formula & case & method & spin density integrated over the atom's Voronoi cell [electrons] \\
\hline
m-HfO2 & substitutional bromine impurity at the oxygen site, charge 0, spin 1/2, on the O site with 3 Hf at a mean 2.08 Å, about C1 symmetry, nucleus: Hf with 7 O at 2.04 to 2.28 Å, 3.05 Å from the atom with the most spin & r2SCAN on HSE06 geometries & 0.173 \\
4H-SiC & chlorine-nitrogen pair (Cl_C–N_C), 4H polytype, charge -1, spin 1/2, on the hexagonal site of C and the hexagonal site of C, about C1 symmetry, nucleus: C with 4 Si at 1.83 to 1.89 Å, 1.83 Å from the atom with the most spin & r2SCAN on HSE06 geometries & 0.031 \\